Calculated properties

rhombohedral YOF [R-3m], Pb on Y's site by DFT-HSE06 => d_NN(Pb–O) at q = +1 2.07 Å, Pb displacement from the ideal lattice site, charge state +1 0.12 Å, d_NN(Pb–O) at q = -1 2.38 Å, Pb displacement from the ideal lattice site, charge state -1 0.01 Å
zircon (ZrSiO4), Pb replacing Si (PbSi) by DD-RSH-CAM (remark: this charge state isn't settled) => d_NN(Pb–O) at q = +4 1.95 Å, Pb displacement from the ideal lattice site, charge state +4 1.66 Å, d_NN(Pb–O) at q = +3 1.92 Å, Pb displacement from the ideal lattice site, charge state +3 1.38 Å, d_NN(Pb–O) at q = 0 1.94 Å, Pb displacement from the ideal lattice site, charge state 0 0.04 Å